DFT results

Task: estimate the r2SCAN+rVV10 with HSE06 band edges result for HfO$_2$ (010) (Pbca) covered by Y$_3$TaO$_7$ (010) (C222$_1$).
Answer: valence band offset (film relative to the substrate) 2.03 eV and conduction band offset (film relative to the substrate) 1.09 eV

Q: What does r2SCAN+rVV10 with HSE06 band edges give for MoSe$_2$ (0001) (P6$_3$/mmc) covered by MgAl$_2$C$_2$ (0001) (P$\bar{3}$m1), lattice match 2?
A: The valence band offset (film relative to the substrate) is 0.921 eV and the conduction band offset (film relative to the substrate) is 2.05 eV.

Q: What does r2SCAN+rVV10 with HSE06 band edges give for P-3m1 Ag2BaS2(10-11) on P21/c HfO2(10-1)?
A: The valence band offset (film relative to the substrate) is 1.95 eV and the conduction band offset (film relative to the substrate) is -1.73 eV.

Q: What does r2SCAN+rVV10 with HSE06 band edges give for AgScO$_2$ (0001) (R$\bar{3}$m) covered by CuInSe$_2$ (101) (I$\bar{4}$2d)?
A: The valence band offset (film relative to the substrate) is 0.765 eV and the conduction band offset (film relative to the substrate) is -2.02 eV.

Task: estimate the r2SCAN+rVV10 with HSE06 band edges result for TaON (100) (P2$_1$/c) covered by Bi$_{12}$SiO$_{20}$ (100) (I23).
Answer: valence band offset (film relative to the substrate) -0.255 eV and conduction band offset (film relative to the substrate) 0.0381 eV

Task: estimate the r2SCAN+rVV10 with HSE06 band edges result for PbSe (110) (Fm$\bar{3}$m) covered by LuNiSb (110) (F$\bar{4}$3m).
Answer: valence band offset (film relative to the substrate) 0.957 eV and conduction band offset (film relative to the substrate) 0.990 eV

Task: estimate the r2SCAN+rVV10 with HSE06 band edges result for BaWO$_4$ (001) (I4$_1$/a) covered by NaCl (100) (Fm$\bar{3}$m).
Answer: valence band offset (film relative to the substrate) 0.179 eV and conduction band offset (film relative to the substrate) 0.649 eV

Task: estimate the r2SCAN+rVV10 with HSE06 band edges result for BiOI (001) (P4/nmm) covered by PbTiO$_3$ (100) (P4mm).
Answer: valence band offset (film relative to the substrate) 1.55 eV and conduction band offset (film relative to the substrate) 2.39 eV

Q: What does r2SCAN+rVV10 with HSE06 band edges give for Ag$_3$PS$_4$ (010) (Pmn2$_1$) covered by CaZnF$_4$ (112) (I4$_1$/a)?
A: The valence band offset (film relative to the substrate) is -3.90 eV and the conduction band offset (film relative to the substrate) is 1.62 eV.

Q: What does r2SCAN+rVV10 with HSE06 band edges give for Fm-3m HfO2(111) on I4/mmm Ca2ZnN2(001)?
A: The valence band offset (film relative to the substrate) is -4.60 eV and the conduction band offset (film relative to the substrate) is -0.769 eV.

Task: estimate the r2SCAN+rVV10 with HSE06 band edges result for F-43m CdTe(110) on P43212 Cu2S(100).
Answer: valence band offset (film relative to the substrate) 0.237 eV and conduction band offset (film relative to the substrate) 0.211 eV

Task: estimate the r2SCAN+rVV10 with HSE06 band edges result for SnO$_2$ (101) (P4$_2$/mnm) covered by KNdS$_2$ (10$\bar{1}$4) (R$\bar{3}$m), lattice match 2 (remark: 4f levels left out).
Answer: valence band offset (film relative to the substrate) 1.54 eV and conduction band offset (film relative to the substrate) 1.76 eV

Task: estimate the r2SCAN+rVV10 with HSE06 band edges result for I-42d CuGaTe2(110) on Cmcm AgCuS(110), fit 2.
Answer: valence band offset (film relative to the substrate) 0.105 eV and conduction band offset (film relative to the substrate) 0.176 eV

Q: What does r2SCAN+rVV10 with HSE06 band edges give for AlGaN$_2$ (010) (Pmc2$_1$) [wurtzite (10-10)] covered by BaSe (100) (Fm$\bar{3}$m)?
A: The valence band offset (film relative to the substrate) is 0.623 eV and the conduction band offset (film relative to the substrate) is -1.10 eV.

Task: estimate the r2SCAN+rVV10 with HSE06 band edges result for P-4m2 AlInAs2(100) [zincblende (110)] on P63mc InN(11-20).
Answer: valence band offset (film relative to the substrate) 1.41 eV and conduction band offset (film relative to the substrate) 2.12 eV

Q: What does r2SCAN+rVV10 with HSE06 band edges give for Ge (110) (Fd$\bar{3}$m) covered by K$_2$HgO$_2$ (001) (I4/mmm), lattice match 2?
A: The valence band offset (film relative to the substrate) is -0.894 eV and the conduction band offset (film relative to the substrate) is 1.72 eV.

Q: What does r2SCAN+rVV10 with HSE06 band edges give for Fm-3m Li2O(111) on R-3 ZnSnF6(01-12)?
A: The valence band offset (film relative to the substrate) is 5.41 eV and the conduction band offset (film relative to the substrate) is 5.76 eV.

Q: What does r2SCAN+rVV10 with HSE06 band edges give for Si (110) (Fd$\bar{3}$m) covered by BaSnO$_3$ (100) (Pm$\bar{3}$m), lattice match 2?
A: The valence band offset (film relative to the substrate) is -2.47 eV and the conduction band offset (film relative to the substrate) is -0.998 eV.

Q: What does r2SCAN+rVV10 with HSE06 band edges give for SrWO$_4$ (101) (I4$_1$/a) covered by MgI$_2$ (01$\bar{1}$1) (P$\bar{3}$m1)?
A: The valence band offset (film relative to the substrate) is 2.14 eV and the conduction band offset (film relative to the substrate) is 0.325 eV.

Task: estimate the r2SCAN+rVV10 with HSE06 band edges result for PbF$_2$ (111) (Fm$\bar{3}$m) covered by HgCdO$_2$ (100) (C2/m).
Answer: valence band offset (film relative to the substrate) 1.22 eV and conduction band offset (film relative to the substrate) -2.36 eV

Task: estimate the r2SCAN+rVV10 with HSE06 band edges result for Fm-3m MnS(100) on Aea2 Si2CN4(100).
Answer: valence band offset (film relative to the substrate) 1.05 eV and conduction band offset (film relative to the substrate) -1.90 eV

Q: What does r2SCAN+rVV10 with HSE06 band edges give for Y$_2$SiO$_5$ (10$\bar{1}$) (C2/c) covered by AgInTe$_2$ (001) (I$\bar{4}$2d)?
A: The valence band offset (film relative to the substrate) is 2.75 eV and the conduction band offset (film relative to the substrate) is -3.01 eV.

Task: estimate the r2SCAN+rVV10 with HSE06 band edges result for P2/c ZnWO4(010) on I41/a ZrGeO4(001).
Answer: valence band offset (film relative to the substrate) 0.0768 eV and conduction band offset (film relative to the substrate) -1.40 eV

Task: estimate the r2SCAN+rVV10 with HSE06 band edges result for Pnnm InS(010) on F-43m BeTe(110).
Answer: valence band offset (film relative to the substrate) -0.563 eV and conduction band offset (film relative to the substrate) -1.06 eV